How well do first-principles methods describe berlinite AlPO4?

Lattice constant c: calculated: GGA-PBE 11.17 Å | expt.: 10.948 Å (berlinite, 293 K); 10.96 Å (berlinite); 10.93 Å (low-quartz)
Lattice constant a: calculated: GGA-PBE 5.058 Å | expt.: 4.942 Å (berlinite (trigonal))